Simulation summary

## rhombohedral Y5P (R-3m, No. 166)
r2SCAN+D3(BJ)-ATM results
ΔEf: -0.54 eV/atom

## In2S3 (Cc), -4.5% uniaxial strain along [010], other dimensions held
CAM-B3LYP results
theoretical Eg (direct): 5.428 eV
measured: unstrained In2S3 (β, I41/amd): smallest direct gap = 2.0 eV (300 K, optical)

## cubic UCo4Ga (F-43m, No. 216)
r²SCAN results
ΔEf: -0.03 eV/atom

## TiIrRhGa (I-4m2)
PET-MAD-S 1.6 (machine-learned potential) results
remark: without LO-TO splitting
highest optical phonon frequency at Γ: 260 cm^-1

## orthorhombic IrCoRhAl4 (Amm2, No. 38), (001) biaxial strain, ε = +2%
PET-OMat-S (machine-learned potential) results
strain energy per atom: 10.22 meV/atom
average of the two in-plane principal stresses (tension taken as positive): 5.455 GPa

## tetragonal Y2CoNi3Si4 (P-4m2, No. 115)
GGA-PBEsol results
magnetic moment per atom: 0.05 μ_B/atom

## monoclinic Rh3Cu7 (Cm, No. 8)
BEEF-vdW results
remark: doubtful: it includes the strain energy of another functional's geometry
ΔEf: 0.07 eV/atom

## monoclinic PbZrSn2O7 (P2_1/m, No. 11)
MS0 results
remark: doubtful: it includes the strain energy of another functional's geometry
ΔEf: -2.16 eV/atom

## monoclinic Li2Ga2SiS6 (Cc, No. 9)
r2SCAN+D3(BJ)-ATM results
remark: without LO-TO splitting
highest optical phonon frequency at Γ: 595 cm^-1

## Nb2PbC (P63/mmc)
r²SCAN results
density ρ: 10.09 g/cm^3
average nearest-neighbor distance: 2.420 Å
lattice parameter along the a axis: 3.342 Å
lattice parameter c: 13.79 Å
mean bond length between the Pb site and its 12 nearest neighbours: 3.203 Å

## orthorhombic YAg (Cmcm, No. 63)
PBEsol+SOC results
average DOS within approximately ±0.2 eV of the Fermi level: 0.905 states/eV per atom
mean carrier speed at the Fermi energy: 3.074 10⁵ m/s

## monoclinic Fe2Pt3Pd7 (C2/m, No. 12)
GGA-PBEsol results
lattice parameter along the a axis: 9.442 Å
cell parameter along the b axis: 5.448 Å
lattice parameter c: 6.663 Å
density ρ: 13.97 g/cm^3
average nearest-neighbor distance: 2.684 Å
cell angle beta (conventional cell): 90.04 degrees

## tetragonal CuMo8 (I4/mmm, No. 139), [110] axis strained uniaxially by +1.5%
r²SCAN results
average DOS within approximately ±0.2 eV of the Fermi level: 0.731 states/eV per atom
strain energy per atom: 2.138 meV/atom
stress along the uniaxial loading direction (positive for tension): 3.072 GPa

## orthorhombic Sm2FeGe4 (Amm2, No. 38)
GGA-PBEsol results
average DOS within approximately ±0.2 eV of the Fermi level: 2.988 states/eV per atom
spin polarisation in the vicinity of the Fermi level: 77.95 %
max. atomic spin moment ms: 5.515 μB

## triclinic In3Ga3NP4As (P1, No. 1), (010) biaxial strain, ε = +0.75%
HSE06 results
lattice parameter along the a axis: 6.799 Å
cell parameter along the b axis: 6.782 Å
lattice parameter c: 7.586 Å
density ρ: 4.908 g/cm^3
average nearest-neighbor distance: 2.259 Å
shortest Ga–X distance (X in the first shell): 1.970 Å

## Cs3RbLi2BiAs (P3m1)
r²SCAN results
CBM effective mass: 0.15 m_e

## orthorhombic CoRuAgCu (Pmm2, No. 25)
rMS-RPBEl results
theoretical band-gap energy: 0.00 eV

## rhombohedral Lu8O8H7F (R3m, No. 160), at 10 gigapascals
GGA-PBEsol results
hole conductivity effective mass (directional harmonic mean): 1.153 m_e

## rhombohedral BeZn3S2Se2 (R3m, No. 160)
GGA-PBEsol results
compression modulus: 75 GPa

## orthorhombic BaPbHf2O6 (Pmm2, No. 25)
LDA results
remark: doubtful: it includes the strain energy of another functional's geometry
ΔEf: -3.26 eV/atom

## Y2MnNi4Sb3 (P-4m2)
MACE-MPA-0 (machine-learned potential) results
volume: 18.4 Å³/atom

## cubic In4Sn4Bi3Sb (P-43m, No. 215), at 1.5 gigapascals
HSE06 results
remark: doubtful
average DOS within approximately ±0.4 eV of the Fermi level: 0.234 states/eV per atom

## Pt2Al (Pmma), +3% biaxial strain in the (001) plane
r²SCAN results
average DOS within approximately ±0.4 eV of the Fermi level: 0.266 states/eV per atom
strain energy per atom: 28.90 meV/atom
average of the two in-plane principal stresses (tension taken as positive): 9.944 GPa

## monoclinic ScGaInYN4 (Pm, No. 6)
GGA-PBEsol results
hole conductivity effective mass (directional harmonic mean): 0.886 m_e
shear modulus (VRH average): 44.16 GPa
Young's modulus (Voigt–Reuss–Hill average): 119.6 GPa
Poisson's ratio νH in the Hill approximation: 0.355
longitudinal wave speed cL in a polycrystal: 6.067 km/s

## orthorhombic Be8ZrTa3 (Fmmm, No. 69)
HSE06 results
average DOS within approximately ±0.4 eV of the Fermi level: 0.276 states/eV per atom
shear modulus (VRH average): 148.0 GPa
Young's modulus (Voigt–Reuss–Hill average): 342.1 GPa
Poisson's ratio νH in the Hill approximation: 0.156
longitudinal wave speed cL in a polycrystal: 6.618 km/s
transverse wave speed cT in a polycrystalline solid: 4.225 km/s

## MnNi7 (P4/mmm)
MACE-MPA-0 (machine-learned potential) results
compression modulus: 198 GPa

## cubic Ca6HfS8 (Fm-3m, No. 225), [111] axis strained uniaxially by -3%
GGA-PBEsol results
CBM effective mass: 0.51 m_e

## orthorhombic SO2 (sulfurous anhydride) (Aea2, No. 41), at 1.5 gigapascals
HSE06+D3 results
theoretical Eg (direct): 5.032 eV
hole conductivity effective mass (directional harmonic mean): 1.675 m_e

## HfNbAg (I4mm)
GGA-PBEsol results
average DOS within approximately ±0.2 eV of the Fermi level: 0.692 states/eV per atom
mean carrier speed at the Fermi energy: 3.973 10⁵ m/s
shear modulus (VRH average): 29.06 GPa
Young's modulus (Voigt–Reuss–Hill average): 81.41 GPa
elastic stiffness c11: 214.3 GPa
elastic stiffness c12: 76.95 GPa

## rhombohedral CoAg4Al3 (R3m, No. 160), non-spin-polarized
GGA-PBEsol results
volume: 15.2 Å³/atom

## monoclinic TaNb2MoC4 (Cm, No. 8), shear strain of +3.6% between the [100] and [010] directions
r²SCAN results
average nearest-neighbor distance: 2.177 Å
shortest Nb–X distance (X in the first shell): 2.171 Å
maximum distance from Nb to its first-shell neighbors: 2.331 Å

## trigonal BaZn2As2 (P-3m1, No. 164), (0001) biaxial strain, ε = -2%
r²SCAN results
theoretical Eg (direct): 0.837 eV